Simulation summary

1. Y2InSe in R-3m: r²SCAN+rVV10 perceptual lightness L* 77, color coordinate a* -1, CIELAB yellow-blue coordinate b* 16, colour coordinate C* (CIELAB) 16
2. ScFeIr in Imma: r2SCAN perceptual lightness L* 80, color coordinate a* 0.00, CIELAB yellow-blue coordinate b* 1, colour coordinate C* (CIELAB) 1